DFT results

K$_2$SeCl$_8$ in C2/m / r2SCAN+rVV10 / electron density of states mass 3.1 m_e / effective density of conduction states at 300 K 1.4e+20 per cm³ / distance to the next conduction band 0.98 eV / hole mass 3.1 m_e / hole density of states mass 5.7 m_e / effective density of valence states at 300 K 3.4e+20 per cm³
NaLi(NO$_3$)$_2$ in C2/c / r2SCAN / mean Bader basin volume (Na) 8.3 Å³ / mean Bader basin volume (Li) 3.6 Å³ / mean Bader basin volume (N) 5.7 Å³ / mean Bader basin volume (O) 14.8 Å³
Sc$_6$As$_3$P$_2$S in C2/m / r2SCAN / absorption of a small sphere in water (400 to 700 nm) 12 μm²/μm³ / absorption of a small sphere in water (700 to 1350 nm) 5.1 μm²/μm³
C$_{10}$H$_{12}$N$_2$O$_5$ in P2$_1$ / r2SCAN + SOC / valence spin splitting 0.00 meV / conduction spin splitting 0.00 meV
CsAuS in Cmcm / r2SCAN+rVV10 / shear modulus 8.2 GPa / Young's modulus 21.6 GPa / Poisson ratio 0.31 / density 6.21 g/cm³ / hydrostatic bulk modulus 19.1 GPa / universal anisotropy index 4.4
Ba$_3$Pd$_4$Zn$_2$ in C2/m / r2SCAN / nearest neighbours (Pd–Zn) 2.53 Å / nearest neighbours (Ba–Pd) 3.15 Å
Pd$_5$GaP in P4/mmm / r2SCAN / energy of formation -0.58 eV/atom
Zn$_6$Ga$_8$Al in P$\bar{3}$1m / r2SCAN / mean Bader charge (Zn) -0.17 e / mean Bader charge (Ga) 0.03 e / mean Bader charge (Al) 0.73 e
ordered CuTe$_{0.5}$S$_{1.5}$ in Cc / r2SCAN / electron density of states mass 1.1 m_e / effective density of conduction states at 300 K 2.8e+19 per cm³ / distance to the next conduction band 0.21 eV / hole mass 1.5 m_e / hole density of states mass 2.2 m_e / effective density of valence states at 300 K 8.1e+19 per cm³
Sc$_2$Ni in Fd$\bar{3}$m / r2SCAN / absorption of a small sphere in water (400 to 700 nm) 14 μm²/μm³ / absorption of a small sphere in water (700 to 1350 nm) 5.4 μm²/μm³
Zr$_5$GaSb$_2$ in I4/mcm / r2SCAN / volume 21.4 Å³/atom
BiPdS in P2$_1$3 / r2SCAN / colour CIELAB (L*) 74 / colour CIELAB (a*) 0.00 / colour CIELAB (b*) 4 / colour CIELAB (C*) 4
ordered Ba$_{0.5}$Ca$_{0.5}$S in R$\bar{3}$m / r2SCAN+rVV10 / electrons per atom (filled shells, Ba 5p) 6.0 / band centre from the valence band top (filled shells, Ba 5p) -11.67 eV / electrons per atom (filled shells, S 3p) 5.4 / band centre from the valence band top (filled shells, S 3p) -1.11 eV
ZnMnPa$_2$O$_8$ in C2 / r2SCAN / electrons per atom (filled shells, Zn 3d) 9.9 / band centre from the valence band top (filled shells, Zn 3d) -4.32 eV / electrons per atom (filled shells, Mn 3d) 4.8 / band centre from the valence band top (filled shells, Mn 3d) -3.07 eV / electrons per atom (filled shells, Pa 6d) 1.5 / band centre from the valence band top (filled shells, Pa 6d) -3.63 eV
Mg$_3$Rh$_2$In in Cmmm / r2SCAN / resistivity times mean free path along worst axis 29.5 ×10⁻¹⁶ Ω m²
W3O8 in Cmmm / r2SCAN+U / states at the Fermi level 0.072 per eV per atom